Compound; System; Theory; Remark; Hf 4f7/2 binding energy (referenced to the vacuum level of the adsorbate-free surface, calibrated to one measured line) [eV]
pristine (-111) facet of m-HfO2; "surface Hf atom (bonded to 6 O, and to F of the adsorbate; 0.9 Å below the adsorbate-free surface's top heavy atom) beside intact adsorbed ClF3, coverage 0.76 per nm²"; PBEsol ΔSCF on r2SCAN+rVV10 geometries; "its lab check passed, but had no case like this; its calibration, in a metal, may not carry over; at best metastable, as a reacted form is lower; less sure for a transition metal in a compound"; 21.20